Calculated properties

Crystal & Space group & System & Theory & Remark & Result \\
\hline
alpha-Al$_{2}$O$_{3}$ & R-3c, #167 & Hf$_{Al}$–Ca$_{Al}$, charge -1, spin 1/2, about C3 symmetry, nucleus: O with 2 Al at 1.81 to 1.82 Å, 1 Hf at 2.13 Å and 1 Ca at 2.29 Å, 2.13 Å from the atom with the most spin, mean of 3 alike & HSE & - & ¹⁷O isotropic hyperfine coupling constant -4.06 MHz; ¹⁷O dipolar hyperfine coupling T (A∥ = a$_{iso}$ + 2T) -2.87 MHz; ¹⁷O C$_{Q}$ -3.41 MHz; EFG asymmetry parameter η 0.64; site spin magnetisation (Voronoi-cell integration) 0.035 electrons; N$_{p}$↑ − N$_{p}$↓ in the atom's PAW sphere 0.007 electrons \\
polar orthorhombic HfO$_{2}$ & Pca2$_{1}$, #29 & Sc$_{Hf}$, charge 0, spin 1/2, about C1 symmetry, nucleus: O with 1 Sc at 2.16 Å and 2 Hf at 2.24 to 2.25 Å, with the most spin & HSE & a lower, rearranged state exists; the electron may be partly the host's own & ¹⁷O isotropic hyperfine coupling constant -47.4 MHz; ¹⁷O dipolar hyperfine coupling T (A∥ = a$_{iso}$ + 2T) -123 MHz; ¹⁷O C$_{Q}$ -14.0 MHz; EFG asymmetry parameter η 0.06; site spin magnetisation (Voronoi-cell integration) 0.821 electrons; net s-electron spin within the atom's projector augmented-wave sphere 0.012 electrons \\
beta-Ga$_{2}$O$_{3}$ & C2/m, #12 & Sn$_{Ga}$–Ca$_{Ga}$, charge +1, spin 1/2, on the Ga site with 6 O at a mean 2.00 Å and the Ga site with 6 O at a mean 2.00 Å, about C1 symmetry, nucleus: O with 2 Ga at 1.90 to 2.06 Å and 1 Ca at 2.30 Å, with the most spin & DD-PBE0 on HSE06 geometries & - & ¹⁷O isotropic hyperfine coupling constant -57.0 MHz; ¹⁷O dipolar hyperfine coupling T (A∥ = a$_{iso}$ + 2T) -127 MHz; ¹⁷O C$_{Q}$ -14.3 MHz; site spin magnetisation (Voronoi-cell integration) 0.857 electrons \\
low quartz (SiO$_{2}$) & - & S$_{O}$–Al$_{Si}$, charge 0, spin 1/2, about C1 symmetry, nucleus: O with 2 Si at 1.61 to 1.62 Å, 3.36 Å from the atom with the most spin & r2SCAN on HSE06 geometries & in a test radical the isotropic part was over 25% off the all-electron value & ¹⁷O isotropic hyperfine coupling constant -5.93 MHz; ¹⁷O dipolar hyperfine coupling T (A∥ = a$_{iso}$ + 2T) -1.74 MHz \\
monoclinic ZrO2 & P21/c & Rh on Zr's site, charge 0, spin 1/2, about C1 symmetry, nucleus: O with 1 Rh at 1.97 Å and 2 Zr at 2.17 to 2.21 Å, 1.97 Å from the atom with the most spin & DD-PBE0 on HSE06 geometries & - & ¹⁷O isotropic hyperfine coupling constant -7.74 MHz; ¹⁷O dipolar hyperfine coupling T (A∥ = a$_{iso}$ + 2T) -18.5 MHz; ¹⁷O C$_{Q}$ -5.94 MHz; site spin magnetisation (Voronoi-cell integration) 0.108 electrons \\
HfZrO$_{4}$ & Pc, #7 & Rh$_{Hf}$, polar orthorhombic phase, Hf and Zr in alternate (001) planes, charge -2, spin 1/2, about C1 symmetry, nucleus: O with 1 Hf at 2.03 Å and 2 Zr at 2.03 to 2.12 Å, 2.83 Å from the atom with the most spin & r2SCAN on HSE06 geometries & in a test radical the isotropic part was over 25% off the all-electron value & ¹⁷O isotropic hyperfine coupling constant -12.1 MHz; ¹⁷O dipolar hyperfine coupling T (A∥ = a$_{iso}$ + 2T) -1.76 MHz \\
A-type La$_{2}$O$_{3}$ & - & Zn$_{La}$, charge 0, spin 1/2, about Cs symmetry, nucleus: O with 4 La at 2.38 to 2.46 Å, 2.97 Å from the atom with the most spin, mean of 2 alike & HSE & a lower, rearranged state exists & ¹⁷O isotropic hyperfine coupling constant -2.33 MHz; ¹⁷O dipolar hyperfine coupling T (A∥ = a$_{iso}$ + 2T) -3.65 MHz; ¹⁷O C$_{Q}$ -0.67 MHz; EFG asymmetry parameter η 0.19; site spin magnetisation (Voronoi-cell integration) 0.019 electrons; N$_{p}$↑ − N$_{p}$↓ in the atom's PAW sphere 0.018 electrons \\